Computed values

When In on Ge's site next to interstitial Li in diamond-cubic Ge in Fd-3m (at the measured lattice, charge 0, C3v symmetry) is calculated with GGA-PBEsol, the average distance between the defect Li and its 3 neighbouring Ge atoms in a supercell of 64 lattice sites sampled at a single k-point is 2.572 angstrom.

When the second transition state in the aqueous oxidation of the Si-Si bond of Si(SiH$_{3}$)(OH)$_{2}$-SiH$_{3}$ (a cluster model of silicon) by HO$_{2}$⁻ (2 further explicit waters, etchant at 1 mol/L, multistep oxidation; at this point: Si-O forms, Si-Si breaks, O-O breaks and H transfer) is calculated with B3LYP-D4/C-PCM, the Si(central)–Si(leaving) bond length is 2.500 angstrom and the imaginary frequency magnitude is 262 1/cm.

We ran r²SCAN on HSE06 geometries on the Si–vacancy complex (Si$_{\mathrm{Hf}}$–V$_{\mathrm{O}}$) in hafnium oxide in Pca2$_{1}$, No. 29 (charge -3, spin 1/2, on the O site with 3 Hf at a mean 2.10 Å, about C1 symmetry, nucleus: Hf with 6 O at 2.03 to 2.23 Å, 3.14 Å from the atom with the most spin) (remark: the electron may be partly the host's own) and found that its N↑ − N↓ in the atom's Voronoi cell is 0.238 electrons.

We ran r²SCAN+rVV10 on Pca2₁ ZrO$_{2}$ with Y on 6.25% and Mo on 3.12% of the cation sites (stress-free, one quasi-random Zr29Y2MoO64 cell) and found that its ECN of Y is 6.7, its mean bond length of yttrium atoms is 2.263 angstrom, its ECN of Zr is 6.7, its mean bond length of zirconium atoms is 2.145 angstrom, its ECN of Mo is 5.8 and its mean bond length of molybdenum atoms is 1.947 angstrom.

When a surface O atom (bonded to H and 3 Y; 0.7 Å below the adsorbate-free surface's top heavy atom) beside reacted hexafluoroacetylacetone (enol) (split into C5HF6O2 (on Y) and H (on O)) on fluorinated bixbyite Y2O3(111), with 3.1 bridging F per nm² (coverage 0.52 per nm²) is calculated with r²SCAN+rVV10 (remark: other products may be lower), the O–H bond length is 0.96 angstrom, the shortest O-Y bond distance is 2.33 angstrom and the largest bond length d(O–Y) is 2.48 angstrom.

We ran r²SCAN on GaAlAs2 (P-4m2) with O on 6.25% of the As sites (1.4×10²¹ cm⁻³) (ordered alloy, periodic array of neutral dopants, at the undoped r2SCAN lattice, a competing form, site symmetry m) (remark: not checked against measurements) and found that its relative energy versus the ground-state form with site point symmetry mm2 is -0.02 eV, its ⟨d$_{NN}$⟩ around O is 2.445 angstrom, its shortest O nearest-neighbor distance is 1.744 angstrom, its d$_{max}$(O–NN) is 3.258 angstrom, its off-site displacement of the oxygen atom is 0.83 angstrom and its magnetic moment per dopant atom is 0.95 Bohr magnetons.

When Hg on the Si site (Hg$_{\mathrm{Si}}$) in α-quartz silica (charge +1, spin 3/2, about C1 symmetry, nucleus: O with 2 Si at 1.60 to 1.62 Å, 2.54 Å from the atom with the most spin) is calculated with DD-PBE0 on HSE06 geometries (remark: a lower, rearranged state exists; the ground state is unsure), the ¹⁷O A$_{iso}$ is -5.61 MHz, the axial component of the ¹⁷O hyperfine tensor, (A∥ − A$_{iso}$)/2 is -1.51 MHz, the ¹⁷O quadrupolar coupling constant C$_{Q}$ is -5.40 MHz and the N↑ − N↓ in the atom's Voronoi cell is 0.023 electrons.

We ran r²SCAN+rVV10 on La–Sc co-doped polar o-phase ZrO$_{2}$ (Pca2_1) with La on 6.25% and Sc on 6.25% of cation sites, compensated by vacancies on 3.12% of O sites (stress-free, one quasi-random Zr28La2Sc2O62 cell, uniform polarization reversal with the polar and spacer layers swapping roles) (remark: a more distorted form of the stress-free polar phase is lower; includes an atom's hop to another site) and found that its volume per cation site at the transition state is 34.17 Å^3 and its computed bandgap energy (at the transition state) is 4.2 eV.

We ran r²SCAN on P substituting for Si at the coincidence interface of C54 TiSi$_{2}$(001) with bcc Ta(110) (substituting on the most compressed Si site, one solute atom per 1.18 nm², matched at 6:15 surface cells, rotated by 10.7°, Ta strained by 1.6% and 0.2%, with a the shortest axis and c the longest) (remark: not checked against measurements; an idealized interface, with no sites tried inside the Ta) and found that its impurity segregation energy with respect to a substitutional lattice site in bulk TiSi$_{2}$ (negative if bound) is -0.12 eV.

When InNi$_{2}$Lu$_{2}$ in Cmmm, No. 65 ((001) top surface, current along [100], single crystal with fully diffuse surfaces, with the a axis shorter than b) is calculated with r²SCAN + a Boltzmann size-effect model (remark: not checked against measurements; its bulk resistivity comes from a calculation that missed its lab check), the line resistivity at 295 K (5 nm CD, aspect ratio 1) is 19.3 μΩ-cm, the line resistivity at 295 K (10 nm CD, aspect ratio 1) is 14.6 μΩ-cm and the line resistivity at 295 K (20 nm CD, aspect ratio 1) is 12.3 μΩ-cm.

We ran r²SCAN on Mg on Al's site next to N on O's site in α-Al2O3 in R-3c (charge +2) and found that its Bader charge on a single Al atom at 3.2 Å from the defect centre is 2.51 e, its Bader charge on a single O atom at 3.3 Å from the defect centre is -1.67 e, its Bader charge on a single O atom at 4.7 Å from the defect centre is -1.67 e and its Bader charge on a single O atom at 4.8 Å from the defect centre is -1.67 e.

We ran r²SCAN on interstitial B at the coincidence interface of Si-terminated NiSi2(111) with O-terminated α-quartz SiO2(0001) (one solute atom per 0.88 nm², matched at 7:4 surface cells, rotated by 19.1°, SiO2 strained by 2.4% and 2.4%) (remark: this method missed its lab check; an idealized interface, with no sites tried inside the SiO2; the partner has distorted; may depend strongly on the coverage; the conductor would break within itself first; the bare oxygen-rich face may have a lower form) and found that its free-surface minus interface segregation energy per solute atom (Rice-Wang, negative = embrittling), with the solute on the NiSi$_{2}$ fracture surface is -0.77 eV and its areal change in work of separation caused by the solute (negative if embrittling), solute on the NiSi$_{2}$ fracture surface is -0.14 J m-2.

When the Be–H complex (Be$_{\mathrm{Ga}}$–H$_{\mathrm{i}}$) in CuAu-I ordered In$_{0.5}$Ga$_{0.5}$As in P$\bar{4}$m2, No. 115 (In and Ga in alternate (001) planes (the real alloy is mostly random), charge 0, Cs symmetry, local vibrational mode: the 6th highest of 6) is calculated with r²SCAN (remark: the cell may be too small; may lie within the host's longitudinal optical band), the ω$_{harm}$ is 279 1/cm.

We ran r²SCAN on an O atom (bonded to 1 In, 1 Ga and 2 Zn; 2.70 Å from the defect) at an O vacancy (charge +2; the missing O was bonded to 1 In, 2 Ga and 1 Zn; nearest metals In at 2.3 Å, Ga at 2.3 Å, Ga at 2.4 Å, Zn at 2.9 Å and Ga at 3.0 Å) in amorphous In-Ga-Zn-O (In:Ga:Zn = 3:2:1) (remark: such values missed their lab check; a learned potential made the glass) and found that its ¹⁷O NMR quadrupolar coupling parameter C_Q is 2.67 MHz and its η (EFG) is 0.54.

We ran harmonic transition-state theory on rev-vdW-DF2 on the reaction Ti(CH3)Cl3* → TiCl3* + CH3* on Si-terminated C54-TiSi2(111) precovered with 8.8 CH3 per nm² (1.36 nm² cell) (remark: this method missed its lab check on clean surfaces' barriers; the surface itself rearranges; the layer rearranges into a higher form than its reference, and a lower one may exist; may include a further rebuilding of the surface; only an estimate, as no saddle converged; may be too fast, as any rise to the separated fragments isn't counted) and found that its log10 of the reactive sticking probability at 300 °C, assuming no blocking by the layer is -22.3.

We ran RPBE on interstitial F at the Al-terminated θ-CuAl$_{2}$(001)/N-terminated WC-type TaN(0001) coincidence interface (one solute atom per 1.08 nm², matched at 3:15 surface cells, rotated by 15°, TaN strained by 0.1% and -3.7%) (remark: the same calculation in r2SCAN missed its lab check; an idealized interface, with no sites tried inside the TaN; it's nearly two separate defects in one place; the fracture surfaces are metastable; the conductor would break within itself first) and found that its free-surface minus interface segregation energy per solute atom (Rice-Wang, negative = embrittling), with the solute on the TaN fracture surface is -1.72 eV.

When an In atom (neighbours O at 2.09, 2.11, 2.22, 2.25, 2.27 and 2.47 Å; nearest metal Zn at 3.12 Å; 3.2 Å from the defect) at interstitial H (charge +1; as a hydroxyl; nearest metals In at 2.6 Å, Zn at 2.6 Å, In at 2.6 Å, In at 2.7 Å and In at 3.2 Å) in non-crystalline In-Zn oxide of metal composition In:Zn = 1:1 is calculated with LAK on r²SCAN geometries (remark: such values missed their lab check, which had only other elements; a learned potential made the glass), the nuclear quadrupole interaction constant C_Q(¹¹⁵In) is 296 MHz and the η (EFG) is 0.87.

We ran r²SCAN on HSE06 geometries on Bi on Sn's site in rutile SnO2 in P42/mnm (charge 0, spin 1/2, about D2h symmetry, nucleus: O with 2 Sn at 2.04 Å and 1 Bi at 2.16 Å, 2.16 Å from the atom with the most spin, mean of 2 alike) (remark: in a test radical the isotropic part was over 25% off the all-electron value) and found that its ¹⁷O A$_{iso}$ is -83.1 MHz and its axial component of the ¹⁷O hyperfine tensor, (A∥ − A$_{iso}$)/2 is -14.0 MHz.

When an O atom (bonded to 2 In and 1 Ga; 2.67 Å from the defect) at an O vacancy with one H 3.6 Å away (charge -1; as H on metal; the missing O was bonded to 3 In and 1 Ga; the metals nearest to the vacant site are Ga at 1.3 Å, In at 1.7 Å, In at 2.6 Å, In at 2.6 Å and In at 3.7 Å) in non-crystalline In-Ga oxide of metal composition In:Ga = 3:1 is calculated with HSE06 on r²SCAN geometries (remark: such values missed their lab check; a learned potential made the glass; metals trap two of the electrons, and in HSE06 such forms are almost never as stable as charge +1), the ¹⁷O NMR quadrupolar coupling parameter C_Q is 5.79 MHz.

When cleavage along a (111) plane doped with Y at Rh sites in rhodium in Fm$\bar{3}$m, No. 225 (4.0 Y per nm² or 1 per 4 primitive cells of the plane, neutral cell, cut between atomic planes 2.19 Å apart) is calculated with PBEsol on rescaled r²SCAN geometries (remark: not checked against measurements; may be of another magnetic state), the change in the work of rigid separation from the pure host value, per yttrium atom is -0.76 eV, the σ$_{max}$ of the rigid traction–separation curve (estimated at the r²SCAN peak position) is 31.7 GPa and the peak traction change Δσ$_{max}$/σ$_{max}$,0 relative to the pure crystal (estimated at the r²SCAN peak opening) is -16.2 %.

We ran r²SCAN+rVV10 on the reaction Ge-Ge + HF → Ge-F + H-Ge of one molecule with one Ge-Ge bond in vitreous GeSe (at one 2.5 Å bond picked as typical, with the attacked Ge bonded to 2 Se and 2 Ge, and the leaving Ge to 2 Se and 2 Ge at angles of 92°, 99° and 144° to the bond, with the molecule beside it, before it reacts) (remark: a learned potential made the glass) and found that its attacked germanium to leaving germanium distance is 2.50 angstrom, its separation between the Ge under attack and the incoming molecule's F is 4.49 angstrom, its distance of the transferred hydrogen atom from the molecule's fluorine atom is 0.97 angstrom and its interatomic distance between the departing Ge and the migrating H is 4.19 angstrom.

We ran r²SCAN on cubic rocksalt (B1) GaN with lithium and titanium substituting 2.08% and 4.17% of the cations, respectively (stress-free, one quasi-random Ga45Ti2LiN48 cell) (remark: the same calculation in r2SCAN+rVV10 missed its lab check) and found that its energy difference from the wurtzite phase, E − E$_{wurtzite}$ is 838.0 meV per formula unit.

We ran GGA-PBEsol on cubic zinc-blende AlN with 16.7% of the cations substituted by Be and 16.7% by Ge (stress-free, one quasi-random Al32Be8Ge8N48 cell) (remark: not checked against measurements) and found that its energy difference from the wurtzite phase, E − E$_{wurtzite}$ is 7.9 meV per formula unit.

We ran detailed balance with unit sticking on r²SCAN+rVV10//rev-vdW-DF2 on H$_{2}$_ads on iridium (100) (remark: the same calculation in rev-vdW-DF2 missed its lab check on binding energies; some starts fell apart, so it may be short-lived) and found that its common logarithm of the desorption rate coefficient k$_{des}$ in s⁻¹ at 200 °C is 11.5, its common logarithm of the desorption rate coefficient k$_{des}$ in s⁻¹ at 300 °C is 11.5 and its common logarithm of the desorption rate coefficient k$_{des}$ in s⁻¹ at 400 °C is 11.4.